Simulation summary

With r2SCAN, we obtain for Pd(i) in ScTi2Al5 (space group I4/mmm, no. 139) a binding energy of an extra palladium atom to the host lattice of 0.47 eV, a volume occupied by a single inserted Pd atom of 20.0 Å³ and a Pd-induced change in net cell magnetic moment (one atom added) of 3.16 Bohr magnetons. With r2SCAN, we obtain for Ba2NiZr3F20 (space group P1, no. 1) a net spin moment of 0.00 Bohr magnetons per atom. With r²SCAN+rVV10, we obtain for Sc2Pt9Sb (space group P4/mmm, no. 123) a bulk modulus B of 226 GPa. Calculations on Bi2O2Se (space group I4/mmm) with HSE06 yield a calculated smallest valence-to-conduction band separation at the same k-point of 2.19 eV, a mass density of 9.55 g/cm3 and a ΔE vs. competing phases of -28 meV/atom. Calculations on Ca2OSe (space group P4/nmm) with HSE06 yield a calculated smallest valence-to-conduction band separation at the same k-point of 3.49 eV. Calculations on Li2MnZr6Cl15 (space group I4/mmm, no. 139) with r²SCAN+rVV10 yield a bulk modulus B of 36 GPa. With LDA, we obtain for VPd15B8 (space group Cm, no. 8) a V/N of 12.1 Å3/atom. Calculations on LaScSb (space group I4/mmm) with PBEsol (remark: the magnetic order is undecided) yield a largest atomic magnetic moment of 0.25 Bohr magnetons, a saturation magnetization of 0.06 T, a magnitude of the spin polarization at the Fermi level of 17 % and an energy of the lowest non-ferromagnetic order relative to the ferromagnetic state of 0.0 meV per magnetic atom. Calculations on Ba7Fe7F34 (space group C2/m, no. 12) with r2SCAN yield a V/N of 15.1 Å3/atom. With r2SCAN, we obtain for the (110) surface of InSbO3 (space group Pna21) a surface formation energy of 0.70 J/m². With r2SCAN, we obtain for MnCoAl2 (space group P4/mmm, no. 123) a γ (most stable face and termination) of 1.78 J/m². With r2SCAN, we obtain for La2SnTe (space group I4_1/amd, no. 141) an E_f of -1.44 eV atom⁻¹. Calculations on the monazite-type lanthanum orthoarsenate(011) surface with r²SCAN+rVV10 yield an electron affinity at the semilocal level of 2.53 eV and an ionisation energy I at the semilocal level of 7.64 eV. With r²SCAN+U, we obtain for a neutral O vacancy in delafossite AgFeO2 (space group R-3m) a change in net spin moment caused by a single vacancy of 0.00 Bohr magnetons. With r2SCAN, we obtain for Sm2TmSi2 (space group P4/mbm) a mass density of 7.16 g/cm3, a ΔE vs. competing phases of -22 meV/atom and a density of states at the Fermi level of 0.65 per eV per atom. Calculations on NiWO4 (space group P2/c) with r²SCAN+U yield an OH adsorption free energy of 2.11 eV, an O₂ evolution overvoltage of 0.89 V, a free energy change from *OH to *O of 2.12 eV and an absolute deviation of ΔG_O − ΔG_OH from 1.6 eV of 0.52 eV. With r2SCAN, we obtain for V(Sc)^{0} in Sc4AgAlSi4 (space group P4/m, no. 83) (Sc-rich) an E_form of 3.36 eV. Calculations on the KRh2As2(001) surface (space group I4/mmm, no. 139) with r2SCAN yield a surface formation energy of 0.36 J/m². Calculations on V(S)^{0} in ordered Ag2Te0.5S2.5 (space group I4/m, no. 87) (S-rich) with r²SCAN+rVV10 yield an E_form of 0.49 eV. Calculations on Th5AsSe4 (space group Immm) with r2SCAN yield a calculated bandgap of 0.00 eV. With r²SCAN+rVV10, we obtain for ordered Mg0.5Hg0.25Cd0.25Se (space group I-42m, no. 121) (remark: no self-trapped carrier was found) a self-trapping energy for holes of 0.00 eV. Calculations on Heusler LiNi2Ge with r2SCAN yield a V/N of 11.1 Å3/atom. Calculations on S(O) in cuprite (red copper oxide) with the study of a defect (r²SCAN, against HSE06's band edges) yield a defect formation enthalpy at mid-gap EF under the growth conditions most favourable to the defect of 0.99 eV. Calculations on the Sc2Te(100) surface (space group Pnma, no. 62) with r²SCAN+rVV10 yield a work function φ of 3.80 eV. With r2SCAN, we obtain for K2Ga4O7 (space group P-31m, no. 162) a bulk modulus B of 142 GPa. Calculations on the PdSiS3(100) surface (space group C2/m, no. 12) with r²SCAN+rVV10 yield a surface formation energy of 0.16 J/m². Calculations on Sc15RuGe32 (space group Cm) with r2SCAN yield a bulk modulus B of 87 GPa. Calculations on H(i) in PtS (platinous sulfide) (space group P4_2/m, no. 84) with the study of a defect (r²SCAN, against HSE06's band edges) yield a defect formation enthalpy at mid-gap EF under the growth conditions most favourable to the defect of 0.50 eV. Calculations on PrZn11 (space group I4_1/amd, no. 141) with r2SCAN yield an E_f of -0.26 eV atom⁻¹. With r2SCAN, we obtain for Bi3VO7 (space group P-1, no. 2) a shear modulus μ of 27 GPa and a Young modulus of 64 GPa. Calculations on the CaMg40Zn7N32(121) surface (space group Imm2, no. 44) with r2SCAN (remark: may be polar) yield a surface formation energy of 1.42 J/m². Calculations on Sc on Cu's site in Cu2HgGeTeS3 (space group Cm) with a hydrogen-like model (on r²SCAN's band mass) (remark: a hydrogen-like estimate) yield a position of the defect's donor level below E_CBM of 0.01 eV and a distance of the deepest charge transition level from the closer band edge of 0.03 eV.